Computed values

| crystal | symmetry | system | theory | remark | E$_{form}$ [eV] |
|---|---|---|---|---|---|
| monoclinic Ti$_{3}$Si$_{5}$C$_{8}$ | Pm | neutral Si-site vacancy (V$_\text{Si}$) (site 5 of 5), 32-atom cell, from the pure elements | r2SCAN+D3(BJ)-ATM | doubtful: the cell, or its vacuum, may be too small for this result | 6.60 |